FeCo$_3$Ge [Cmcm] by DFT-r2SCAN -> field gradient Vzz (Fe) -1.56 ×10²¹ V/m², field gradient's asymmetry (Fe) 0.12, field gradient Vzz (Ge) 0.66 ×10²¹ V/m², field gradient's asymmetry (Ge) 0.67, quadrupole coupling size (Ge) 3.15 MHz, highest NQR line (Ge) 0.505 MHz
CaFeSbO$_5$ [C2/c] by r2SCAN+U -> field gradient Vzz (Ca) 5.83 ×10²¹ V/m², field gradient's asymmetry (Ca) 0.12, quadrupole coupling size (Ca) 5.75 MHz, highest NQR line (Ca) 1.23 MHz, field gradient Vzz (Fe) 3.89 ×10²¹ V/m², field gradient's asymmetry (Fe) 0.77
strontium aluminum fluoride [C2/c] by DFT-r2SCAN -> field gradient Vzz (Sr) -2.78 ×10²¹ V/m², field gradient's asymmetry (Sr) 0.38, quadrupole coupling size (Sr) 20.5 MHz, highest NQR line (Sr) 3.38 MHz, field gradient Vzz (Al) 2.87 ×10²¹ V/m², field gradient's asymmetry (Al) 0.83
Zr$_3$PbO [Cmcm] by DFT-r2SCAN -> field gradient Vzz (Pb) 16.3 ×10²¹ V/m², field gradient's asymmetry (Pb) 0.88, field gradient Vzz (O) 1.40 ×10²¹ V/m², field gradient's asymmetry (O) 0.99, quadrupole coupling size (O) 0.868 MHz, highest NQR line (O) 0.230 MHz